Within r2SCAN+rVV10, Cu2ScSb2O4Se2 (space group I4/mmm) is found to have a Bader volume averaged over Cu sites of 12.1 Å³, a Bader volume averaged over Sc sites of 8.5 Å³, a Bader volume averaged over Sb sites of 17.4 Å³, a Bader volume averaged over O sites of 12.3 Å³ and a Bader volume averaged over Se sites of 24.0 Å³.